DFT results

hybrid DFT (HSE06) run on Cu5GaAl2 in I4/mmm, (100)-oriented surface, 4.2 Å slab finished: work function = 4.70 eV
PET-MAD-S 1.6 (machine-learned potential) run on Ag4Cu in P4/nmm finished: enthalpy of formation = 0.05 eV per atom